Simulation summary

According to r²SCAN+rVV10, RuO4 adsorbed on silicon (100)-(2×1) surface in which every dimer carries one OH group and one hydrogen atom (OH always on the same side of the row) (1.18 nm² supercell) (remark: a lower, reacted state exists; an electron probably moves on adsorption) has a nearest-neighbor distance from the molecule's O to surface Si of 1.75 Å, a nearest-neighbor distance from the molecule's O to surface H of 1.75 Å and a maximum Ru-O bond elongation upon adsorption of 11 %.